DFT results

BaAg2MnS4 [I222, orthorhombic] by WC -> calculated bandgap 0.00 eV
MnP-type ZrTe by DFT (LDA) -> density of states N(E) averaged over approximately E_F ± 0.2 eV 0.437 states/eV per atom
Mn3Al2B2 [Cmmm, orthorhombic], antiferromagnetic order between adjacent (100) planes by DFT (r2SCAN) -> magnetic moment 0.00 μ_B/atom
RbLiWO4 [P6_3, hexagonal] by DFT (PBEsol) -> minimum optical phonon frequency ω_min at the Γ point (imaginary modes negative) 23.94 cm^-1, average electronic part of the relative permittivity 2.604, direction-averaged n(0) 1.614, refractive index difference n_e − n_o 0.002
TiFe2Cd [P4/mmm, tetragonal] by hybrid DFT (HSE06) (remark: doubtful) -> density of states N(E) averaged over approximately E_F ± 0.2 eV 0.440 states/eV per atom, spin polarization near the Fermi level -29.57 %, largest local magnetic moment (spin contribution) 3.004 μ_B
Nb3W3Mo2 [Cmm2, orthorhombic], under uniaxial strain of +3% in the [100] direction by hybrid DFT (HSE06) -> density of states N(E) averaged over approximately E_F ± 0.2 eV 0.498 states/eV per atom
Ta2Ag9Ni [P4/mmm] by DFT (r2SCAN) (remark: doubtful) -> magnetic moment 0.36 μ_B/atom
SnWMoS6 [P3m1, trigonal] by PBEsol+SOC -> calculated bandgap 0.00 eV
Ni5Ge [C2/m, monoclinic], ε_biax = -1% in the (100) plane by DFT (PBEsol) -> magnetic moment 0.08 μ_B/atom
NaTaI6 [C2/m, monoclinic], (010)-plane biaxial strain: +2%, cell clamped out of plane by r2SCAN+D3(BJ) -> calculated bandgap 1.21 eV
Ba3IrO6 [C2/m, monoclinic] by SCAN (remark: doubtful: it includes the strain energy of another functional's geometry) -> ΔE_f -2.21 eV atom⁻¹
In2GaScN4 [Amm2, orthorhombic] by DFT (r2SCAN) -> theoretical density 5.830 g/cm³, average nearest-neighbor distance 2.043 Å, cell length a 3.430 Å, unit cell dimension b 6.907 Å, lattice parameter c 9.627 Å, average distance from the Sc site to its 4 nearest neighbors 2.085 Å
cubic Cs2HfBr6 by DFT (r2SCAN) -> average volume per atom 36.7 Å³ per atom
LaTiNi2Ge2 [P-3m1, trigonal] by BLYP -> density of states N(E) averaged over approximately E_F ± 0.2 eV 0.662 states/eV per atom
C9H5N [P-1, triclinic], pressure: 0.5 GPa by PBEsol+D3(BJ) -> calculated E_g^dir 2.931 eV
C8H10N2O6 [P1], +2.4% uniaxial strain along [100] by HSE06+D3(BJ) -> calculated bandgap 4.38 eV